Simulation summary

crystal, space group, system, theory, remark, result
Ga2Te5, I4/m, +1% uniaxial strain along [100], PBEsol, doubtful, hole effective mass (harmonic mean over directions) 0.346 m_0
Cd4SSeTe2, #12, -, vdW-DF2, -, ΔE_f -0.44 eV per atom
NaCdF3, #161, -2% uniaxial strain parallel to [11-20], DD-PBE0, -, calculated E_g 8.33 eV
TiIr2Ga, I4/mmm, "-3% uniaxial strain along [001], other dimensions held", r2SCAN, -, avg. NN distance r_NN 2.635 angstrom; smallest first-neighbour distance of titanium 2.635 angstrom; maximum first-shell bond length around titanium 2.884 angstrom
GaAl4BP6, #8, +2% uniaxial strain parallel to [010], r2SCAN, -, volume 19.1 A^3/atom
ZrTiSe2Te2, #156, -, rev-vdW-DF2, -, electronic density of states near the Fermi level (within about 0.2 eV) 0.357 states/eV per atom
WSn2S2Se4, #156, at p = 3 GPa, r²SCAN+rVV10, -, volume 21.8 A^3/atom
Au4Ag4Si, I4/mmm, -, MACE-MPA-0 (machine-learned potential), doubtful: it relaxed to a cell whose proportions differ from the given one's by over 8%, volume 17.7 A^3/atom
Hg2Sn4Se5Te, #156, -, WC, doubtful: it includes the strain energy of another functional's geometry, ΔE_f -0.38 eV per atom
MoRh2, #139, -, HSE06, -, bulk modulus B 286 GPa
CuPt-ordered In2AsSb, #160, at p = 4 GPa, r2SCAN, -, electronic density of states near the Fermi level (within about 0.2 eV) 0.017 states/eV per atom
MgZnMo2O8, #3, "+0.75% shear, axes [010] and [001]", PBEsol, doubtful, hole effective mass (harmonic mean over directions) 2.286 m_0